Simulation summary

[r²SCAN+U] AlIrV2O8 (space group C2/m): shear modulus = 64 GPa, Young's modulus (Y) = 172 GPa
[r2SCAN meta-GGA] Zn2Si5O12 (space group C2): net magnetization = 0.0 μ_B/atom
[r²SCAN+rVV10] Rb2CdO2 (space group Pbcn), (011) surface: surface formation energy = 0.6 J/m^2
[r²SCAN+rVV10] MgInAsTe (space group Pmn2_1): D_calc = 4.65 g/cm³, signed distance to the hull of all other phases (positive above) = 48 meV/atom, cohesive energy (E_coh) = 3.15 eV/atom